compound	system	functional	remark	result
gas-phase abstraction Rh(MeCp)(chd) + Br → Rh(cyclo[CH2CHCHCHCHCH])(MeCp) + HBr	chd: 1,3-cyclohexadiene	PW6B95-D3(BJ)//ωB97X-D3(BJ)	the same calculation in ωB97M-V missed its lab check on activation energies; the saddle lies below the separated products	Δ‡H at 298 K (doublet PES, referenced to separated reactants) -32.4 kJ/mol
monoclinic hafnia	O–Ti complex (O<sub>i</sub>–Ti<sub>Hf</sub>), charge -1, spin 1/2, about C1 symmetry, nucleus: Ti with 7 O at 1.86 to 2.52 Å, part of the defect, 3.61 Å from the atom with the most spin	PBEsol on HSE06 geometries	this charge is never the stable one	Voronoi spin population of the atom -0.001 electrons